alpha-gallium mononitride, pair made of a substitutional As impurity at the N site and a substitutional Mn impurity at the Ga site, charge 0, spin 2, about C3v symmetry, nucleus: Ga with 4 N at 1.92 to 1.96 Å, 3.26 Å from the atom with the most spin, mean of 6 alike
functional: r2SCAN on HSE06 geometries
⁶⁹Ga nuclear quadrupole coupling eQV_zz/h: -8.25 MHz
spin-up minus spin-down electron count in the atom's Voronoi cell: 0.011 electrons